Computed values

According to optB86b-vdW, Ru7Co (Fm-3m) has a volume of 13.2 Å³ per atom. According to AM05, Mo3GaC2 (P63/mmc) (on the lattice of Nb3GaC2) has a density of states within about 0.4 eV of the Fermi level of 0.719 states/eV per atom. According to r²SCAN, TaTiNb4Ge4 (P4/m) has a lattice constant a of 6.805 Å, a lattice constant c of 3.564 Å, a density of 8.963 g/cm³, a mean distance to the nearest neighbour of 2.597 Å, a shortest distance from Ti to its first shell of neighbours of 2.623 Å and a longest distance from Ti to its first shell of neighbours of 2.623 Å. According to r²SCAN, Ge3Se4 (C2/m) ((010) biaxial strain, ε = -0.8%) has a calculated band gap of 0.00 eV. According to LDA, BaSrHgPb (F-43m) has a volume of 32.7 Å³ per atom. According to TASK, BeMg2Te3 (Cmc21) has a mean electron mass of 0.42 electron masses. According to PBEsol+DMFT, CuSiF6 (P-31c) has a calculated band gap of 6.77 eV. According to MACE-MPA-0 (machine-learned potential), HfV4C4P (I4/mmm) has a lowest optical phonon at the zone centre (negative if imaginary) of -74.45 cm⁻¹. According to DD-r2SCANH, C4H8N2O2Se (P-1) (+0.5% biaxial strain in the (010) plane) has a calculated band gap of 4.89 eV. At the MACE-MPA-0 (machine-learned potential) level, Ag2YAsO4 (P2/m) (remark: without LO-TO splitting) shows a top optical phonon of 459 cm⁻¹. At the PBEsol+DMFT level, CoN (F-43m) shows a largest lasting moment of a d shell in the paramagnet of 0.298 μB, a largest instantaneous moment of a d shell of 1.643 μB and a mass enhancement of the quasiparticles of 1.466. At the r²SCAN level, Mg2SnSe4 (Fd-3m) (+0.8% biaxial strain in the (001) plane) (remark: doubtful: the gap is so narrow that the bands may be crossed or inverted) shows a calculated band gap of 0.02 eV. According to r²SCAN, Ca2ZnNSb (P21/m) has a volume of 21.9 Å³ per atom. According to MACE-MPA-0 (machine-learned potential), Y2ReRu2 (Immm) has a lowest optical phonon at the zone centre (negative if imaginary) of 55.20 cm⁻¹. At the WC level, Ni2CoAl3 (P4/mmm) (at the lattice parameters of Pt2CoAl3) shows a density of states within about 0.2 eV of the Fermi level of 0.499 states/eV per atom. According to MACE-MPA-0 (machine-learned potential), CuGaO2 (C2) (remark: doubtful) has an energy of formation of -1.33 eV per atom.